## LaRuPdSi2 [I-4m2]
PBEsol results
enthalpy of formation: -0.91 eV atom⁻¹

## HfNiGe [P63mc], (10-10) face, 14.0 Å thick layer
PBEsol results
specific surface energy: 2.44 J m-2